Simulation summary

Calculations on Sc$_2$TiCo$_3$ [P2/m] with MACE-MPA-0 (machine-learned potential) yield a volume per atom of 14.5 A^3/atom.